Comparing methods with experiment: density

MoF6 (Pnma)
- calculated, r2SCAN+U+rVV10: 3.72 g/cm³
- calculated, r2SCAN+rVV10: 3.72 g/cm³
- lab: 3.27 g/cm³ (orthorhombic, 237 K)
- lab: 3.519 g/cm³ (orthorhombic, 77.16 K)
- lab: 3.393 g/cm³ (orthorhombic, 173.83 K)

γ-CuI (F-43m)
- calculated, vdW-DF-cx: 5.91 g/cm³
- calculated, DFT-r2SCAN: 5.79 g/cm³
- calculated, r2SCAN+D3(BJ): 5.925 g/cm³
- calculated, r2SCAN+D4: 5.88 g/cm³
- calculated, DFT-PBEsol: 6.027 g/cm³
- calculated, DFT-PBE: 5.553 g/cm³
- calculated, PBE0: 5.6 g/cm³
- calculated, DFT-HSE06: 5.59 g/cm³
- lab: 5.63 g/cm³ (298 K)
- lab: 5.62 g/cm³ (marshite, 298 K)

Li15Si4 (I-43d)
- calculated, DFT-r2SCAN: 1.2 g/cm³
- lab: 1.179 g/cm³

Ta3Be2 (P4/mbm)
- calculated, DFT-r2SCAN: 13.24 g/cm³
- calculated, DFT-PBE: 13.11 g/cm³
- calculated, DFT-PBEsol: 13.47 g/cm³
- calculated, r2SCAN+rVV10: 13.33 g/cm³
- lab: 13.27 g/cm³ (X-ray density)

perovskite CeVO3 (Pnma)
- calculated, r2SCAN+U: 6.6 g/cm³
- calculated, DFT-r2SCAN: 6.68 g/cm³
- calculated, DFT-PBE: 6.62 g/cm³
- lab: 6.69 g/cm³ (perovskite, from unit-cell volume)

CaCuSi4O10 (P4/ncc)
- calculated, DFT-r2SCAN: 3.09 g/cm³
- calculated, r2SCAN+U: 3.08 g/cm³
- lab: 3.09 g/cm³ (cuprorivaite, calculated from cell, X-ray cell)
- lab: 3.08 g/cm³ (cuprorivaite)
- lab: 3.06 g/cm³ (cuprorivaite)

Na2B2O4(OH)4·6H2O (P-1)
- calculated, PBE+D3(BJ): 1.8 g/cm³
- calculated, r2SCAN+rVV10: 1.84 g/cm³
- lab: 1.7 g/cm³

K3Ge2Nb3O13 (P-62m)
- calculated, DFT-r2SCAN: 4.3 g/cm³
- lab: 4.19 g/cm³ (hexagonal, powder)

thortveitite-type Mn2V2O7
- calculated, r2SCAN+U: 3.84 g/cm³
- calculated, DFT-PBE: 3.867 g/cm³
- calculated, DFT-r2SCAN: 3.94 g/cm³
- calculated, r2SCAN+U+rVV10: 3.9 g/cm³
- calculated, PBE+U: 3.64 g/cm³
- calculated, DFT-HSE06: 3.8 g/cm³
- lab: 3.79 g/cm³ (thortveitite type, pycnometry)
- lab: 3.8 g/cm³ (thortveitite type, X-ray)

KAl2(PO4)2F·4H2O (Pba2)
- calculated, r2SCAN+rVV10: 2.53 g/cm³
- calculated, HSE06+D3: 2.53 g/cm³
- lab: 2.44 g/cm³ (orthorhombic)

Ca3SiO5 (R3m)
- calculated, DFT-r2SCAN: 3.31 g/cm³
- lab: 3.139 g/cm³ (hatrurite, 298 K)
- lab: 3.02 g/cm³ (hatrurite, X-ray density)
- lab: 3.22 g/cm³ (rhombohedral)

gordonite (MgAl2(PO4)2(OH)2·8H2O)
- calculated, DFT-r2SCAN: 2.25 g/cm³
- lab: 2.23 g/cm³ (gordonite)

Cd4SiS6 (Cc)
- calculated, DFT-r2SCAN: 4.32 g/cm³
- calculated, r2SCAN+rVV10: 4.42 g/cm³
- calculated, DFT-PBEsol: 4.484 g/cm³
- calculated, r2SCANh: 4.34 g/cm³
- calculated, DFT-HSE06: 4.27 g/cm³
- lab: 4.446 g/cm³ (monoclinic, single crystal, X-ray density)
- lab: 4.41 g/cm³ (monoclinic, direct density measurement)
- lab: 4.422 g/cm³ (monoclinic, calculated from X-ray cell)

Dy4Si2O7S3 (I41/amd)
- calculated, DFT-r2SCAN: 6.58 g/cm³
- lab: 6.519 g/cm³ (tetragonal, calculated from X-ray cell)

La3CuSnS7 (P63)
- calculated, r2SCANh: 4.83 g/cm³
- calculated, DFT-r2SCAN: 4.82 g/cm³
- calculated, DFT-HSE06: 4.857 g/cm³
- lab: 4.922 g/cm³ (hexagonal, calculated from X-ray cell)

BeAl2O4 (Pnma)
- calculated, r2SCAN+rVV10: 3.72 g/cm³
- calculated, r2SCAN+U: 3.71 g/cm³
- calculated, DFT-HSE06: 3.72 g/cm³
- calculated, DFT-r2SCAN: 3.71 g/cm³
- calculated, r2SCANh: 3.74 g/cm³
- calculated, PBE0: 3.72 g/cm³
- calculated, DFT-PBE: 3.597 g/cm³
- lab: 3.76 g/cm³
- lab: 3.71 g/cm³ (chrysoberyl, single crystal, specific gravity)
- lab: 3.69 g/cm³ (chrysoberyl, X-ray density from cell)